amorphous InGaZnO4 of low density (5.53 g/cm³), H atom (neighbours Ga at 1.61 Å (which has 3 O), In at 1.96 Å (4 O); nearest O at 2.59 and 2.63 Å) at an O vacancy holding one H (charge 0; as H on metal; the missing O was bonded to 1 In and 2 Ga; nearest metals Ga at 1.6 Å, In at 2.1 Å, Ga at 2.4 Å, In at 3.5 Å and Zn at 3.5 Å)
functional: DFT-r2SCAN
remark: a learned potential made the glass; this form is never the stable one in HSE06
site-projected s spin magnetisation (PAW sphere): 0.001 electrons

fluorinated bixbyite In₂O₃(111), F areal density 3.4 × 10¹⁴ cm⁻², reaction In(acac)* + F* + Hacac(g) → In(acac)2* + HF(g) at a top In atom (originally bonded to 3 O and 3 F), cell area 1.78 nm²
functional: rev-vdW-DF2//r²SCAN+rVV10
remark: not checked against measurements; a state may be metastable
ΔE_uptake of the ligand: 0.42 eV

gaseous HfCl2(OH), name: dichloro(hydroxo)hafnium
functional: binary-encounter-Bethe (BEB) theory on Hartree-Fock orbitals with an ωB97M-V threshold
remark: not checked against measurements; Hartree-Fock's electronic state may differ from DFT's
total electron-impact ionization cross section at 50 eV: 11.4 Å²
total electron-impact ionization cross section at 70 eV: 12.0 Å²
total electron-impact ionization cross section at 100 eV: 11.6 Å²
total electron-impact ionization cross section at 200 eV: 9.19 Å²
total electron-impact ionization cross section at 500 eV: 5.40 Å²
total electron-impact ionization cross section at 1000 eV: 3.27 Å²

LiF (bulk) [Fm-3m], etch reaction LiF(s) + HCl(g) → LiCl(g) + HF(g)
functional: HSE06-D3(BJ)//r²SCAN+rVV10
remark: only r2SCAN+rVV10 has a lab check's verdict
ΔE_overall per atom removed: 2.70 eV

the reaction CH3CHCH* → CH3CCH* + H* on Cu(111)
functional: r²SCAN+rVV10//rev-vdW-DF2
remark: not checked against measurements
ΔE_rxn (species adsorbed separately): -0.09 eV

a-In-Ga-Zn-O (In:Ga:Zn = 1:4:1) containing an O_i defect, site geometry at q = 0: peroxide, O(1)–Ga 1.96 Å, O(1)–In 2.28 Å, O(2)–Ga 1.97, 2.11 Å
functional: DFT-r2SCAN
remark: a learned potential made the glass; not checked against measurements, and a related check on crystals missed; a single hole may be bound too weakly; one site in one model
Ec − ε(0/-1): 0.35 eV
Ec − ε(-1/-2): 1.30 eV
ε(0/-1) − Ev: 1.33 eV
ε(-1/-2) − Ev: 0.39 eV

amorphous HfO2 with 6.7 F per nm², etch step *HfF4 + *O + HF(g) + HF(g) → *HfF4-F + *O-H + HF(g) (HF splitting its H-F bond over HfF4 and O, with a second HF as the proton's relay), at a site where one Hf atom starts bonded to O at 1.96, O at 2.03, O at 2.03, F at 2.16, F at 2.18, F at 2.25, F at 2.43 Å, 1.19 nm² cell
functional: r²SCAN+rVV10
remark: not checked against measurements; one patch of a glass that a learned potential made; one site of one small amorphous model; the surface is metastable, as it has a lower form
ΔEco-ads of the two molecules prior to reaction (negative means binding): -1.83 eV

CF₃⁺ + La(CF₃) + 2e⁻ fragmentation channel of gas-phase La(CF₃)₂ under electron impact
functional: B2GP-PLYP-D3(BJ)//ωB97X-D3(BJ)
remark: not checked against measurements; the neutral has a lower form
thermochemical threshold at 0 K: 12.41 eV